DFT results

[r²SCAN] molybdenum arsenide MoAs4 (C2/c, #15): (ρλ)_max (worst transport axis) = 113 ×10⁻¹⁶ Ω m²
[r²SCAN] yttrium gold silicide Y4Au3Si (Pmm2, #25): (ρλ)_max (worst transport axis) = 116 ×10⁻¹⁶ Ω m²